DFT (r2SCAN) run on sigma-5 (310)[001] symmetric tilt grain boundary in fcc Ir with F impurity, area per solute atom of 0.94 nm² (remark: not checked against measurements; a lower, rearranged form isn't counted) finished: segregation energy to the free surface, referenced to a substitutional solute in bulk Ir, most favourable site on either fracture surface (negative favours segregation) = -5.14 eV